Computed values

Crystal; Symmetry; System; Method; Remark; Result; experiment
NbRh2Pt; P4/mmm; -; PBEsol; -; "near-Fermi-level density of states (DOS, window half-width ≈ 0.2 eV) 0.656 states/eV per atom; average electron speed at the Fermi level 3.802 10⁵ m/s; isotropic shear modulus μ (Hill approximation) 153.3 GPa; Young's modulus (Voigt–Reuss–Hill average) 389.9 GPa; elastic stiffness constant C11 442.8 GPa; elastic stiffness constant C12 204.6 GPa"; -
HfRuCoAl; F-43m; -; PBEsol; -; lowest zone-center optical phonon frequency (negative if imaginary) 197.5 cm^-1; -
Ga3NP2; Imm2; -; HSE06; -; theoretical minimum direct band gap 1.215 eV; -
CeIrSi3; I4mm; -; PBEsol+U+SOC; -; "near-Fermi-level density of states (DOS, window half-width ≈ 0.2 eV) 1.327 states/eV per atom; maximum absolute site-resolved orbital moment m_orb 0.140 μB"; -
CsKPbF6; P3m1; biaxially strained by -3% in the (0001) plane, cell otherwise fixed; PBEsol; without LO-TO splitting; highest-frequency Γ mode without LO–TO splitting 501 cm^-1; -
TaB2F8; C2/m; -; rev-vdW-DF2; -; average volume per atom 14 Å³ per atom; -
Ca2Nb2O7; C2/m; -; r2SCAN; -; theoretical band gap 4.6 eV; Ca2Nb2O7 (phase not stated): band gap 4.3 eV (powder)
ScSeCl; Pmmn; -; r2SCAN+rVV10; -; average volume per atom 25 Å³ per atom; -